Calculated properties

compound; space group; functional; calculated bandgap [eV]; experiment
Ga2O3; Ia-3; HSE06@PBE; 3.74; Ga2O3 (β, C2/m): band gap 4.8 eV (298 K)